First-principles data

- half-Heusler YPtBi, +2% uniaxial strain along [111]: PBE E_strain 3.115 meV/atom, tension-positive uniaxial stress 2.031 GPa
- Ga2CS (space group P3m1, #156), +3% biaxial strain in the (0001) plane, other dimensions held: PET-OMAD-S (machine-learned potential) E_strain 22.20 meV/atom, mean biaxial stress (tension positive) 6.981 GPa